Calculated properties

Compound, Space group, Functional, Result
Y2IrGa3, "P6_3/mmc, No. 194", MACE-MPA-0 (machine-learned potential), isotropic shear modulus μ (Hill approximation) 52.20 GPa; VRH-averaged elastic modulus E 134.4 GPa; C11 157.7 GPa; C12 70.25 GPa; C13 77.12 GPa; C33 189.2 GPa
PtPdSi, "Amm2, No. 38", PET-OMAD-S (machine-learned potential), isotropic shear modulus μ (Hill approximation) 47.46 GPa; VRH-averaged elastic modulus E 132.4 GPa; ν_H 0.395; aggregate compressional wave velocity V_P 4.588 km s⁻¹; transverse elastic wave velocity in the polycrystal 1.913 km s⁻¹; Debye temperature from elastic wave velocities 266.9 K
Cs3K2AuAs2, "R-3m, No. 166", PET-MAD-S 1.6 (machine-learned potential), isotropic shear modulus μ (Hill approximation) 9.82 GPa; VRH-averaged elastic modulus E 25.13 GPa; C11 34.48 GPa; C12 12.20 GPa; C13 6.74 GPa; C33 51.75 GPa
MoW3Sb6, Cm, PET-MAD-S 1.6 (machine-learned potential), isotropic shear modulus μ (Hill approximation) 58.25 GPa; VRH-averaged elastic modulus E 146.5 GPa; maximum zone-centre phonon frequency ω_max of the modelled cell 274.7 cm⁻¹; ΔE_mix vs. C2/m Mo2Sb3 and C2/m W2Sb3 -2.717 meV/atom; ν_H 0.257; aggregate compressional wave velocity V_P 4.084 km s⁻¹
Al3BAsP3, Cm, PBEsol, "isotropic shear modulus μ (Hill approximation) 54.18 GPa; VRH-averaged elastic modulus E 136.3 GPa; maximum zone-centre phonon frequency ω_max of the modelled cell 675.4 cm⁻¹; ΔE_mix vs. Cm Al3BAs4 and Cm Al3BP4 -24.72 meV/atom; ν_H 0.258; hardness (Vickers, empirical estimate) 8.181 GPa"
LiSrBi, P4/nmm, PET-MAD-S 1.6 (machine-learned potential), isotropic shear modulus μ (Hill approximation) 25.08 GPa; VRH-averaged elastic modulus E 58.00 GPa; C11 62.35 GPa; C12 10.33 GPa; C13 17.56 GPa; C33 40.26 GPa
BaSrSnTiO6, F-43m, PBEsol, isotropic shear modulus μ (Hill approximation) 101.4 GPa; VRH-averaged elastic modulus E 253.1 GPa; maximum zone-centre phonon frequency ω_max of the modelled cell 785.0 cm⁻¹; ν_H 0.248; aggregate compressional wave velocity V_P 6.959 km s⁻¹; transverse elastic wave velocity in the polycrystal 4.026 km s⁻¹
NaInAs, P-1, r2SCAN, isotropic shear modulus μ (Hill approximation) 14.71 GPa; VRH-averaged elastic modulus E 38.17 GPa; ν_H 0.297; aggregate compressional wave velocity V_P 3.417 km s⁻¹; transverse elastic wave velocity in the polycrystal 1.835 km s⁻¹; Debye temperature from elastic wave velocities 203.4 K
Rb2Hg4ScAlTe8, "P222, No. 16", MACE-MPA-0 (machine-learned potential), isotropic shear modulus μ (Hill approximation) 5.37 GPa; VRH-averaged elastic modulus E 13.97 GPa; maximum zone-centre phonon frequency ω_max of the modelled cell 270.6 cm⁻¹; ΔE_mix vs. I222 RbHg2ScTe4 and I222 RbHg2AlTe4 1.534 meV/atom; ν_H 0.302; aggregate compressional wave velocity V_P 1.912 km s⁻¹
MgCdAgInS4, "Cm, No. 8", r2SCAN, isotropic shear modulus μ (Hill approximation) 16.49 GPa; VRH-averaged elastic modulus E 45.13 GPa; ΔE_mix vs. Cm Mg2AgInS4 and Cm Cd2AgInS4 -0.685 meV/atom; ν_H 0.368; aggregate compressional wave velocity V_P 4.354 km s⁻¹; transverse elastic wave velocity in the polycrystal 1.988 km s⁻¹
Ta2NbP, "Cmcm, No. 63", PET-OMAD-S (machine-learned potential), isotropic shear modulus μ (Hill approximation) 84.31 GPa; VRH-averaged elastic modulus E 221.5 GPa; ν_H 0.314; aggregate compressional wave velocity V_P 4.985 km s⁻¹; transverse elastic wave velocity in the polycrystal 2.597 km s⁻¹; Debye temperature from elastic wave velocities 342.4 K
BaAu2GaGe, "P4/nmm, No. 129", PET-OMat-S (machine-learned potential), isotropic shear modulus μ (Hill approximation) 20.76 GPa; VRH-averaged elastic modulus E 55.79 GPa; C11 92.29 GPa; C12 29.27 GPa; C13 53.52 GPa; C33 80.89 GPa
Pd2AsTe, "P2_1/c, No. 14", PET-OMat-S (machine-learned potential), isotropic shear modulus μ (Hill approximation) 24.61 GPa; VRH-averaged elastic modulus E 67.37 GPa; ν_H 0.369; aggregate compressional wave velocity V_P 3.695 km s⁻¹; transverse elastic wave velocity in the polycrystal 1.686 km s⁻¹; Debye temperature from elastic wave velocities 208.7 K
Fe2Pd8Ag, "C2/m, No. 12", EAM (force field), isotropic shear modulus μ (Hill approximation) 49.85 GPa; VRH-averaged elastic modulus E 137.2 GPa; ν_H 0.376; aggregate compressional wave velocity V_P 4.723 km s⁻¹; transverse elastic wave velocity in the polycrystal 2.104 km s⁻¹; Debye temperature from elastic wave velocities 290.8 K
Zn7S3Te3Se, Cm, Stillinger-Weber (force field), isotropic shear modulus μ (Hill approximation) 34.15 GPa; VRH-averaged elastic modulus E 90.63 GPa; maximum zone-centre phonon frequency ω_max of the modelled cell 454.8 cm⁻¹; ΔE_mix vs. Imm2 Zn7S3Te4 and Imm2 Zn7S3Se4 3.280 meV/atom; ν_H 0.327; aggregate compressional wave velocity V_P 5.142 km s⁻¹
Pb3Sn3SeTe5, P2/m, MACE-MPA-0 (machine-learned potential), isotropic shear modulus μ (Hill approximation) 20.59 GPa; VRH-averaged elastic modulus E 52.42 GPa; ν_H 0.273; aggregate compressional wave velocity V_P 3.058 km s⁻¹; transverse elastic wave velocity in the polycrystal 1.709 km s⁻¹; Debye temperature from elastic wave velocities 176.1 K